Computed values

A Se_N center in w-aluminum nitride (charge 0, spin 1/2, about Cs symmetry, nucleus: N with 4 Al at 1.86 to 1.90 Å, 1.88 Å from the atom with the most spin, mean of 2 alike) was studied in r²SCAN on HSE06 geometries (remark: in a test radical the isotropic part was over 25% off the all-electron value), where its isotropic ¹⁴N hyperfine coupling a equals 37.4 MHz and its axial ¹⁴N hyperfine coupling b (A∥ = a + 2b) equals 2.21 MHz.